r2SCAN+rVV10 predicts that a Zr-for-Sb substitution in orthorhombic antimony trisulfide (4c Wyckoff site, 5 S neighbors, mean distance 2.70 Å) has a distance from the Zr atom to its nearest neighbour, S (charge +1) of 2.60 Å, a displacement of the Zr atom from the lattice site (charge +1) of 0.34 Å, a distance from the Zr atom to its nearest neighbour, S (charge -1) of 2.62 Å and a displacement of the Zr atom from the lattice site (charge -1) of 0.32 Å.